Computed values

r²SCAN+rVV10 run on monoclinic K2Tl3I5 (#12) finished: computed bandgap energy = 2.95 eV
hybrid DFT (HSE06) run on orthorhombic Mg2PdO4 (#74) finished: computed bandgap energy = 2.46 eV